First-principles data

formula & symmetry & case & theory & remark & electron affinity χ [eV] \\
\hline
Ga2CS(11-20) surface & #160 & t_film = 3.5 Å & GGA-PBE & - & 3.90 \\
MoSeTe & #186 & 2D sheet, 1 monolayer & LDA & doubtful & 4.41 \\
scheelite-type PbWO4(001) surface & #88 & t_film = 8.9 Å & MS2 & - & 4.03 \\
ordered Sn0.5Ge0.25Si0.25(11-20) surface & #160 & 4.3 Å slab, dangling bonds saturated with H & r2SCAN+D3(BJ) & - & 3.04 \\